Computed values

Task: estimate the r²SCAN + spin-orbit coupling result for Y4N2Te2Se (space group C2/m) (remark: The undoped crystal's own electrons and holes change the coefficient by 10 μV/K or more up to 10¹⁸ per cm³ at 600 K and up to 10¹⁹ at 900 K, and the second set's often at heavier doping and lower temperature too. Those values hang on the gap, and on giving electrons and holes the same relaxation time. r2SCAN usually makes a gap too narrow. HSE06 gives these bands a gap of 1.05 eV).
Answer: undoped Seebeck coefficient (600 K) 175 μV/K and undoped Seebeck coefficient (900 K) 114 μV/K

Q: What does r²SCAN + spin-orbit coupling give for hole transport in SrTa2N4 (space group Cmcm) (remark: The undoped crystal's own electrons and holes change the coefficient by 10 μV/K or more up to 10¹⁸ per cm³ at 600 K and up to 10¹⁹ at 900 K, and the second set's often at heavier doping and lower temperature too. Those values, of which some even have their sign reversed, hang on the gap, and on giving electrons and holes the same relaxation time. r2SCAN usually makes a gap too narrow. HSE06 gives these bands a gap of 1.15 eV)?
A: The Seebeck coefficient at 600 K (doping 1e+18 per cm³) is 543 μV/K, the Seebeck coefficient at 600 K (doping 1e+19 per cm³) is 534 μV/K, the Seebeck coefficient at 600 K (doping 1e+20 per cm³) is 341 μV/K and the Seebeck coefficient at 600 K (doping 1e+21 per cm³) is 161 μV/K.

Task: estimate the HSE06 + spin-orbit coupling result for hole transport in LaYO2Se (space group P21/m).
Answer: Seebeck coefficient at 300 K (doping 1e+18 per cm³) 532 μV/K, Seebeck coefficient at 300 K (doping 1e+19 per cm³) 336 μV/K, Seebeck coefficient at 300 K (doping 1e+20 per cm³) 156 μV/K and Seebeck coefficient at 300 K (doping 1e+21 per cm³) 39 μV/K

Task: estimate the r²SCAN+rVV10 and r²SCAN result for CHKN2 (space group P212121) (remark: signs depend on the cell's orientation).
Answer: piezoelectric stress coefficient (e14) -0.08 C/m², piezoelectric stress coefficient (e25) -0.11 C/m² and piezoelectric stress coefficient (e36) -0.12 C/m²